Simulation summary

La3Pd4In7 (C2/m, monoclinic); r²SCAN+rVV10; magnetic moment per atom 0.00 μB per atom
paraelectric SbSI; r²SCAN+rVV10; magnetic moment per atom 0.00 μB per atom
Ag2PbSeS2 (Cmc21); HSE06+D3; magnetic moment per atom 0.00 μB per atom
Pu4Ru7Ge6 (Im-3m, cubic); r2SCAN; magnetic moment per atom 1.00 μB per atom
Na2Cr2O7 (P-1, triclinic); r2SCAN; magnetic moment per atom 0.00 μB per atom
BaSr2Sn3O9 (C2, monoclinic); HSE06; magnetic moment per atom 0.00 μB per atom
Fe2TiGa (Fm-3m, cubic); r2SCAN; magnetic moment per atom 0.92 μB per atom
Ta24W7Bi (Fm-3m, cubic); r2SCAN; magnetic moment per atom 0.00 μB per atom